[r²SCAN on r²SCAN+rVV10 geometries] free-standing (001) slab of antipolar orthorhombic (Pbca) ZrO2 with 6 cation layers, hkl for a 10.1 × 5.3 × 5.1 Å cell, adsorbate-free, 2 Zr → Al substitution + 1 O vacancy per 53 Å² cell, Al in cation layer 2 (surface = 1) (remark: the same calculation in r2SCAN+rVV10 missed its lab check; includes a lasting rearrangement of the host; the doped film is only metastable with the dopants in the middle; includes a rearrangement of a face with the dopants in the middle): segregation energy from the film's middle (negative if favorable) = -0.710 eV per Al